Computed values

compound  space group  system  theory  calculated band-gap energy [eV]  experiment
mercury dichloride (HgCl2)  Pnma  r2SCAN+rVV10 optimized structure  r²SCAN0  5.12  band gap 4.4 eV
CsSbS2  P2_1/c  r2SCAN+rVV10 optimized structure  r²SCAN0  3.51  -